DFT results

With HSEsol+SOC, we obtain for the (110) Ti₂NbRh₃ surface (space group P4/mmm, #123) (t_film = 8.2 Å) a density of electronic states g(E) within roughly 0.2 eV on either side of the Fermi level of 0.596 states/eV per atom. With DFT (r2SCAN), we obtain for Y3FeAl3Sn2 (space group P-62m) a density of electronic states g(E) within roughly 0.2 eV on either side of the Fermi level of 0.305 states/eV per atom.